At the SevenNet-l3i5 (machine-learned potential) level, BaPtTeO6 (space group P312, no. 149) shows a Voigt–Reuss–Hill shear modulus of 31.26 GPa, a polycrystalline Young's modulus (Hill) of 83.95 GPa, an elastic modulus C11 of 155.3 GPa, an elastic modulus C12 of 95.81 GPa, an elastic modulus C13 of 54.05 GPa and an elastic modulus C33 of 111.2 GPa.